r2SCAN run on tetragonal perovskite PbTiO3, Sb atom occupying a Pb lattice site (Sb_Pb), sublattice concentration 1/8 finished: substitution energy E_sub = 1.51 eV
optB86b-vdW run on ordered Zr0.5Ti0.5SnSe4 (P3m1, trigonal), Bi atom occupying a Sn lattice site (Bi_Sn) (site 2 of 2), sublattice concentration 1/6 (remark: doubtful: it includes the strain energy of another functional's geometry) finished: substitution energy E_sub = 0.90 eV
HSE06 run on CsGaS3 (P21/c), Sn substituting for Ga, 1 in 8 (remark: doubtful: it includes the strain energy of another functional's geometry) finished: substitution energy E_sub = 2.19 eV
r2SCAN run on naquite (FeSi), Zr atom occupying a Fe lattice site (Zr_Fe), sublattice concentration 1/32 (remark: doubtful: the cells may be in different spin or electronic states, so their differences needn't come from the stated change) finished: substitution energy E_sub = 0.80 eV
SG4 run on Sc2PdCu2 (P4/mbm, tetragonal), Nb atom occupying a Sc lattice site (Nb_Sc), sublattice concentration 1/12 (remark: doubtful: it includes the strain energy of another functional's geometry) finished: substitution energy E_sub = 1.22 eV
r2SCAN+rVV10 run on In3SeF7, Br atom occupying a F lattice site (Br_F) (site 1 of 3) in a sheet, sublattice concentration 1/21 (remark: doubtful: it includes the strain energy of another functional's geometry) finished: substitution energy E_sub = 1.66 eV
MACE-MPA-0 (machine-learned potential) run on Lu2Ir2O7 (Fd-3m, cubic), S atom occupying an O lattice site (S_O) (next to 4 Lu), sublattice concentration 1/28 finished: substitution energy E_sub = 5.43 eV
LDA run on skutterudite IrAs3, Pd atom occupying an Ir lattice site (Pd_Ir), sublattice concentration 1/8 (remark: doubtful: it includes the strain energy of another functional's geometry) finished: substitution energy E_sub = 1.20 eV